compound  system  theory  remark  result
amorphous InZnO_x (In/Zn = 1/5)  O atom (neighbours Zn at 1.97 Å (which has 4 O), Zn at 2.02 Å (4 O), Zn at 2.04 Å (4 O), Zn at 2.12 Å (3 O); 2.35 Å from the defect) with the most spin in its sphere at an O vacancy holding two H (charge +1; as two H on metals; the missing O was bonded to 4 Zn; nearest metals Zn at 1.8 Å, Zn at 1.9 Å, Zn at 2.3 Å, Zn at 2.4 Å and Zn at 3.1 Å)  DFT (r2SCAN)  a learned potential made the glass; the structure isn't a minimum in HSE06; this form is never the stable one in HSE06  s-like net spin within the atom's PAW radius 0.005 electrons; p spin population ρ_p inside the atom's PAW sphere 0.146 electrons
gaseous MeCp  name: methylcyclopentadienyl radical  ωB97M-V//ωB97X-D3(BJ)  not checked against measurements; spin-contaminated  IE_v 7.96 eV
LaF3(0001) surface  ligand transfer F* + Hacac → acac* + HF, which hands acac to a top La atom (originally bonded to 9 F), 1.33 nm² slab cell  r2SCAN+rVV10  this method missed its lab check on barriers; a higher saddle may lie on the way; a lower path may exist; other bonds change too; the product has a lower form  overall energy barrier, desorption included (largest energy rise from any state to any later state) 1.71 eV
Σ11 (113)[1-10] symmetric tilt grain boundary in rock-salt TiC  -  DFT (r2SCAN)  -  radius of the largest empty sphere, measured to the nearest atom center 1.92 Å
an adlayer of atomic I on Al-terminated Ni2Al3(10-11)  1.21 nm² cell  harmonic free energies on rev-vdW-DF2  not checked against measurements; rough, and ignores reactions; a lower bound, as no denser layer was counted  steady coverage at thermodynamic equilibrium under 10 Pa I2 at 200 °C 7.4 per nm²; steady coverage at thermodynamic equilibrium under 10 Pa I2 at 300 °C 7.4 per nm²; steady coverage at thermodynamic equilibrium under 10 Pa I2 at 400 °C 7.4 per nm²
bond scission in Mo(NH2)I* to give MoI* and NH2* on a β-Mo2N(001) slab terminated by Mo and N atoms  -  harmonic transition-state theory on optB88-vdW//rev-vdW-DF2  the same calculation in rev-vdW-DF2 missed its lab check on barriers; the program warned about an electronic state  log10 of the rate constant of the forward reaction in s⁻¹ at 200 °C 1.1; log10 of the rate constant of the forward reaction in s⁻¹ at 300 °C 3.2; log10 of the rate constant of the forward reaction in s⁻¹ at 400 °C 4.7
amorphous InGaO_x (In/Ga = 1/2)  Ga atom (bonded to 4 O; 2.19 Å from the defect) at an O vacancy (charge +2; the missing O was bonded to 1 In and 2 Ga; nearest metals Ga at 1.8 Å, Ga at 2.2 Å, In at 2.7 Å, Ga at 3.5 Å and Ga at 3.5 Å)  DFT (r2SCAN)  not checked against measurements; a learned potential made the glass; includes a lasting rearrangement of the glass; without the cell's charged background, about 0.2 eV higher per unit of positive charge; with the core hole its sign may differ  initial-state ΔBE(Ga 1s) vs. the Ga mean in the defect-free film 0.50 eV; initial-state gallium 1s core-electron binding energy minus that of the same atom without the defect 0.46 eV
Ti at the Σ27 (115)[1-10] symmetric tilt grain boundary in fcc Cu  substituting on the most open Cu site, one solute atom per 1.00 nm²  DFT (r2SCAN)  this method missed its lab check  impurity segregation energy with respect to the substitutional position in bulk Cu (negative = attractive) -0.41 eV